DFT results

Crystal, Case, Functional, Remark, Result
scandium-doped wurtzite GaN (41.7% of cation sites), "(0001) thin film under +3% biaxial strain, one quasirandom Ga28Sc20N48 supercell, monodomain state", PBEsol, not checked against measurements, "piezoelectric coefficient e33 3.42 C/m²; piezoelectric coefficient e31 -0.49 C/m²; piezoelectric coefficient e15 -0.09 C/m²; thin-film piezoelectric stress constant e31,f (clamped) -3.59 C/m²"
lanthanum-doped wurtzite GaN (33.3% of cation sites), "(0001) thin film under 0% biaxial strain, one quasirandom Ga32La16N48 supercell, monodomain state", r²SCAN, not checked against measurements, "piezoelectric coefficient e33 0.95 C/m²; piezoelectric coefficient e31 -0.95 C/m²; piezoelectric coefficient e15 -0.68 C/m²; thin-film piezoelectric stress constant e31,f (clamped) -1.40 C/m²"
"AlN (wurtzite), Mg content 25% and Ta content 12.5% of cation sites", "(0001) thin film under -3% biaxial strain, one quasirandom Al30Mg12Ta6N48 supercell, monodomain state", LDA, not checked against measurements, "piezoelectric coefficient e33 1.45 C/m²; piezoelectric coefficient e31 -0.74 C/m²; piezoelectric coefficient e15 -0.58 C/m²; thin-film piezoelectric stress constant e31,f (clamped) -1.31 C/m²"
boron-doped wurtzite Al0.67Sc0.33N (8.33% of cation sites), "(0001) thin film under +1% biaxial strain, one quasirandom Al28Sc16B4N48 supercell, monodomain state", r²SCAN+rVV10, not checked against measurements, "piezoelectric coefficient e33 2.59 C/m²; piezoelectric coefficient e31 -0.75 C/m²; piezoelectric coefficient e15 -0.19 C/m²; thin-film piezoelectric stress constant e31,f (clamped) -2.53 C/m²"
"cerium-doped Hf0.5Zr0.5O2 in the polar Pca2_1 phase, Ce on 12.5% of cation sites", "Hf14Zr14Ce4O64 SQS (one configuration), (111) film, in-plane strain +2% biaxial, single domain, long axis labelled 1, polarization axis labelled 3 with its sense taken from the fluorite parent", r²SCAN, not checked against measurements, piezoelectric coefficient e33 -1.54 C/m²; piezoelectric coefficient e31 -2.98 C/m²; piezoelectric coefficient e32 -1.88 C/m²; piezoelectric coefficient e15 -0.47 C/m²; piezoelectric coefficient e24 0.61 C/m²
"w-Al0.67Sc0.33N:(Be,O) with Be substituting 2.08% of cations and O substituting 2.08% of anions", "0 GPa, Al31Sc16BeN47O quasirandom supercell, single configuration, one polar domain", r²SCAN, not checked against measurements, "piezoelectric coefficient e33 2.46 C/m²; piezoelectric coefficient e31 -0.67 C/m²; piezoelectric coefficient e15 -0.22 C/m²; thin-film piezoelectric stress constant e31,f (clamped) -2.16 C/m²"
wurtzite Al0.67Sc0.33N with Zn on 8.33% of the cation sites and Ti on 8.33% of the cation sites, "stress-free, one quasi-random Al24Sc16Ti4Zn4N48 cell, single domain", LDA, not checked against measurements; functionals disagree widely, piezoelectric coefficient e33 4.17 C/m²
polar Pca2₁ phase of HfO2 with 12.5 cat.% Bi and compensating vacancies on 3.12% of O sites, "zero stress, single Hf28Bi4O62 SQS, single domain, axis 1 ∥ long axis, axis 3 ∥ P (fluorite reference)", HSE06, not checked against measurements, piezoelectric coefficient e33 -1.49 C/m²; piezoelectric coefficient e31 -2.40 C/m²; piezoelectric coefficient e32 -1.51 C/m²; piezoelectric coefficient e15 -0.52 C/m²; piezoelectric coefficient e24 0.42 C/m²
polar o-Hf0.5Zr0.5O2 co-doped with cation-site Y (3.12%) and anion-site H (1.56%), "zero stress, single Zr16Hf15YO63H SQS, single domain, axis 1 ∥ long axis, axis 3 ∥ P (fluorite reference)", r²SCAN+rVV10, not checked against measurements, piezoelectric coefficient e33 -1.49 C/m²; piezoelectric coefficient e31 -1.52 C/m²; piezoelectric coefficient e32 -1.63 C/m²; piezoelectric coefficient e15 -0.22 C/m²; piezoelectric coefficient e24 0.66 C/m²
"GaN (wurtzite), Mg content 16.7% and Zr content 16.7% of cation sites", "0 GPa, Ga32Mg8Zr8N48 quasirandom supercell, single configuration, one polar domain", HSE06, not checked against measurements, "piezoelectric coefficient e33 1.76 C/m²; piezoelectric coefficient e31 -0.49 C/m²; piezoelectric coefficient e15 -0.27 C/m²; thin-film piezoelectric stress constant e31,f (clamped) -1.28 C/m²"
polar Pca2₁ phase of Hf0.5Zr0.5O2 with 6.25 cat.% Al and compensating vacancies on 1.56% of O sites, "zero stress, single Hf15Zr15Al2O63 SQS, single domain, axis 1 ∥ long axis, axis 3 ∥ P (fluorite reference)", LDA, not checked against measurements, piezoelectric coefficient e33 -1.49 C/m²; piezoelectric coefficient e31 -1.29 C/m²; piezoelectric coefficient e32 -1.56 C/m²; piezoelectric coefficient e15 -0.26 C/m²; piezoelectric coefficient e24 0.96 C/m²
polar Pca2₁ phase of Hf0.5Zr0.5O2 with 6.25 cat.% Pb and compensating vacancies on 3.12% of O sites, "zero stress, single Hf15Zr15Pb2O62 SQS, single domain, axis 1 ∥ long axis, axis 3 ∥ P (fluorite reference)", HSE06, not checked against measurements, piezoelectric coefficient e33 -1.15 C/m²; piezoelectric coefficient e31 -1.88 C/m²; piezoelectric coefficient e32 -1.69 C/m²; piezoelectric coefficient e15 -0.32 C/m²; piezoelectric coefficient e24 0.53 C/m²